DFT results

Compound & Space group & Case & Method & Remark & ΔE_sub [eV] \\
\hline
HfGe2SiO8 & C2/m, #12 & antimony dopant on a germanium site (Sb_Ge), sublattice concentration 1/4 & DFT (LDA) & doubtful: it includes the strain energy of another functional's geometry & 2.91 \\
Ru3RhAl4 & P4/mmm, #123 & tin dopant on an aluminum site (Sn_Al) (next to 4 Rh and 4 Ru), sublattice concentration 1/16 & SevenNet-0 (machine-learned potential) & - & 1.23 \\
Mg2HgSe3 & Cc & Cd substituting for Hg, 1 in 6 & DFT-r2SCAN & - & -1.06 \\
MgZr6N & P-1 & Hf substituting for Zr (14-fold site), 1 in 18 & r2SCAN+SOC & doubtful: it includes the strain energy of another functional's geometry & 0.11 \\
MnPd9Ag2 & P4/mmm, #123 & iron dopant on a palladium site (Fe_Pd) (site 1 of 4), sublattice concentration 1/18 & DFT-r2SCAN & - & 0.06 \\
B6P5Sb & Cm, #8 & sulfur dopant on a phosphorus site (S_P) (site 4 of 5), sublattice concentration 1/10 & vdW-DF3-opt2 & doubtful: it includes the strain energy of another functional's geometry & 1.45 \\
Pd2AuSi4 & R-3m, #166 & germanium dopant on a silicon site (Ge_Si) (7-fold site), sublattice concentration 1/28 & vdW-DF3-opt2 & doubtful: it includes the strain energy of another functional's geometry & 0.21 \\
FePd3 & C2/m, #12 & cadmium dopant on a palladium site (Cd_Pd) (site 3 of 3), sublattice concentration 1/24 & PET-OMat-S (machine-learned potential) & - & -0.13 \\
NbNiSi & P4/nmm & Ga substituting for Si, 1 in 8 & DFT-r2SCAN & - & 1.16 \\
GeSe2 & Fdd2 & W substituting for Ge (site 1 of 2), 1 in 12 & MACE-MPA-0 (machine-learned potential) & - & 0.77 \\
InAl3As2Sb2 & P3m1, #156 & germanium dopant on an arsenic site (Ge_As) (next to 4 Al), sublattice concentration 1/8 & DFT-PBEsol & - & 0.94 \\
Hf4FePt & P4/mcc & Al substituting for Fe, 1 in 4 & DFT-HSE06 & - & -0.80 \\
perovskite YGaO3 & Pnma & C substituting for O (4-fold site), 1 in 24 & DFT-PBEsol & - & 8.67 \\
FeZnSn2O6 & R3, #146 & cobalt dopant on an iron site (Co_Fe), sublattice concentration 1/4 & DFT-PBEsol & - & 0.51 \\
Y2GeCl2 & - & bromine dopant on a chlorine site (Br_Cl) in a sheet, sublattice concentration 1/14 & DFT-HSE06 & - & 0.35 \\
Sn4GeSi7 & P1, #1 & bismuth dopant on a tin site (Bi_Sn) (site 2 of 4), sublattice concentration 1/12 & GAM & doubtful: it includes the strain energy of another functional's geometry & 0.82 \\
SrMg2Rh & R3m, #160 & calcium dopant on a magnesium site (Ca_Mg) (site 1 of 2), sublattice concentration 1/16 & optPBE-vdW & - & 0.20 \\
Ga2AlNP2 & Cm, #8 & indium dopant on a gallium site (In_Ga) (site 1 of 4), sublattice concentration 1/12 & DFT-r2SCAN & - & 0.22 \\
Mg2Pt3Ga2 & R-3m, #166 & indium dopant on a gallium site (In_Ga), sublattice concentration 1/14 & DFT-HSE06 & - & 0.58 \\
InGa6P7 & R3m & Zn substituting for Ga (site 1 of 6), 1 in 18 & DFT-PBEsol & doubtful: it relaxed to a cell whose proportions differ from the given one's by over 8% & 0.76 \\
B1 AlN & - & chromium dopant on an aluminum site (Cr_Al), sublattice concentration 1/27 & r2SCAN+rVV10 & - & 1.40 \\
TaMoC2 & P3, #143 & niobium dopant on a tantalum site (Nb_Ta) (site 1 of 3), sublattice concentration 1/9 & SCAN & doubtful: it includes the strain energy of another functional's geometry & 0.02 \\
Pb3O4 & Pbam, #55 & sodium dopant on a lead site (Na_Pb) (site 1 of 2), sublattice concentration 1/12 & DFT-PBEsol & - & 2.18 \\
δ′-Ti2N & - & molybdenum dopant on a titanium site (Mo_Ti), sublattice concentration 1/20 & SevenNet-0 (machine-learned potential) & - & 1.12 \\
RhCuAl2 & Fm-3m, #225 & silicon dopant on an aluminum site (Si_Al), sublattice concentration 1/16 & MS-B86bl & doubtful: it includes the strain energy of another functional's geometry & 0.81 \\
Y4PtGa12 & Im-3m, #229 & silicon dopant on a gallium site (Si_Ga) (12-fold site), sublattice concentration 1/24 & DFT-r2SCAN & doubtful & 0.53 \\
Mg2Ir5GaB2 & P4/mbm, #127 & aluminum dopant on a gallium site (Al_Ga), sublattice concentration 1/4 & DFT-PBEsol & - & -0.71 \\
Hf3Sn2S3Se7 & P3m1, #156 & chlorine dopant on a sulfur site (Cl_S) (site 2 of 3), sublattice concentration 1/9 & r2SCAN+D3(BJ) & - & 0.17 \\
CdGa4O7 & C2/c, #15 & silicon dopant on a gallium site (Si_Ga) (site 2 of 2), sublattice concentration 1/8 & GAM & doubtful: it includes the strain energy of another functional's geometry & -1.30 \\
orthorhombic Cu2GeSe3 & Imm2, #44 & antimony dopant on a selenium site (Sb_Se) (next to 3 Cu and 1 Ge), sublattice concentration 1/15 & DFT-r2SCAN & - & 1.36 \\
YSI & - & bromine dopant on a sulfur site (Br_S) in a sheet, sublattice concentration 1/12 & DFT-HSE06 & doubtful: it includes the strain energy of another functional's geometry & 1.89 \\
Pd8SnAs2 & P-1, #2 & gold dopant on a palladium site (Au_Pd) (13-fold site), sublattice concentration 1/24 & vdW-DF2 & doubtful: it includes the strain energy of another functional's geometry & 0.32 \\